Calculated properties

LDA on PBEsol geometries predicts that a random distribution of B on the Si sublattice of cubic Co1 Si1 (P2$_1$3, no. 198) (defect concentration 24% on the Si sublattice, 12.0 per 100 sites overall, FM starting configuration) has a site-averaged absolute magnetic moment of 0.01 μ_B and a max. abs. site magnetic moment of 0.17 μ_B.